* CuZn₂InS₄ [Pmn2₁]: r2SCAN d_h 0.7 pC/N, lowest principal piezoelectric d coefficient (E ∥ polar axis) -2.08 pC/N, largest shear piezoelectric strain constant 5.2 pC/N, maximum thickness-shear mode (TSM) coupling k² 1.1 %
* Ba₂Lu₂O₅ [Ima2]: r2SCAN d_h 3.2 pC/N, lowest principal piezoelectric d coefficient (E ∥ polar axis) -3.6 pC/N, largest shear piezoelectric strain constant 9.7 pC/N, maximum thickness-shear mode (TSM) coupling k² 2.5 %, thin-film sensor figure of merit (FOM) under substrate clamping 5.0 GV/m
* Sc₂TiO₅ [Amm2]: r2SCAN d_h 2.9 pC/N, lowest principal piezoelectric d coefficient (E ∥ polar axis) -0.37 pC/N, largest shear piezoelectric strain constant 6.7 pC/N, maximum thickness-shear mode (TSM) coupling k² 0.9 %
* MgZn₄O₅ [P3m1]: r2SCAN d_h 0.9 pC/N, lowest principal piezoelectric d coefficient (E ∥ polar axis) -6.1 pC/N, largest shear piezoelectric strain constant 17.5 pC/N, maximum thickness-shear mode (TSM) coupling k² 16.7 %
* Li2CdGeO4 [Pmn21]: r2SCAN d_h 0.7 pC/N, lowest principal piezoelectric d coefficient (E ∥ polar axis) -5.6 pC/N, largest shear piezoelectric strain constant 16.7 pC/N, maximum thickness-shear mode (TSM) coupling k² 14.6 %
* Mg₂VN₃ [Cmc2₁]: r2SCAN d_h 8.5 pC/N, lowest principal piezoelectric d coefficient (E ∥ polar axis) -13.8 pC/N, largest shear piezoelectric strain constant 36.5 pC/N, maximum thickness-shear mode (TSM) coupling k² 21.9 %
* wurtzite-stannite Ag₂ZnGeS₄: r2SCAN d_h 0.2 pC/N, lowest principal piezoelectric d coefficient (E ∥ polar axis) -4.5 pC/N, largest shear piezoelectric strain constant 13.8 pC/N, maximum thickness-shear mode (TSM) coupling k² 3.8 %
* zinc-blende GeSi: r2SCAN d_h 0.0 pC/N, largest shear piezoelectric strain constant 0.5 pC/N, maximum thickness-shear mode (TSM) coupling k² 0.0 %, thin-film sensor figure of merit (FOM) under substrate clamping 0.32 GV/m
* Nd3Ga5SiO14 [P3]: r2SCAN d_h 23.1 pC/N, lowest principal piezoelectric d coefficient (E ∥ polar axis) 6.5 pC/N, largest shear piezoelectric strain constant 13.1 pC/N, maximum thickness-shear mode (TSM) coupling k² 3.99 %
* GeSi₇ [P4̄3m]: r2SCAN d_h 0.0 pC/N, largest shear piezoelectric strain constant 0.1 pC/N, maximum thickness-shear mode (TSM) coupling k² 0.0 %
* KNa₂ErI₆ [C2]: r2SCAN+rVV10 d_h 1.4 pC/N, lowest principal piezoelectric d coefficient (E ∥ polar axis) -2.98 pC/N, maximum thickness-shear mode (TSM) coupling k² 0.9 %
* La₂Bi₄O₉ [C2]: r2SCAN d_h 6.2 pC/N, lowest principal piezoelectric d coefficient (E ∥ polar axis) -2.5 pC/N, largest shear piezoelectric strain constant 56.4 pC/N, maximum thickness-shear mode (TSM) coupling k² 16.6 %
* wurtzite GaN [P6₃mc]: r2SCAN+rVV10 d_h 0.1 pC/N, lowest principal piezoelectric d coefficient (E ∥ polar axis) -1.42 pC/N, largest shear piezoelectric strain constant 3.9 pC/N, maximum thickness-shear mode (TSM) coupling k² 2.3 %
* Li2ErCuBr6 [C2]: r2SCAN+rVV10 d_h 15.1 pC/N, lowest principal piezoelectric d coefficient (E ∥ polar axis) -9.46 pC/N, largest shear piezoelectric strain constant 49.3 pC/N, maximum thickness-shear mode (TSM) coupling k² 16.6 %